Computed values

InGaZnO4 in P2/m, Pt on Ga's site, with its cations ordered, net spin 0 μB at charge +1 and 1 μB at charge 0 by DD-r2SCAN + one-dimensional multiphonon theory with HSE06 coupling (remark: a lower electronic state was found; other routes probably dominate; such values missed their lab check badly, and real capture can be far faster) → electron capture cross-section σn at 300 K via direct multiphonon emission, defect charge q = +1 before capture 3.1e-17 cm²
baddeleyite-type HfO2, Au in an interstitial position, total spin moment of 0 μB in the +3 charge state and 1 μB in the +2 charge state by HISS + one-dimensional multiphonon theory with HSE06 coupling (remark: one charge is never the lowest (negative U); the host also self-traps holes; the repulsion is overstated; such values missed their lab check badly, and real capture can be far faster) → direct non-radiative multiphonon capture cross-section for holes at 300 K, defect initially in charge state +2 8.5e-24 cm²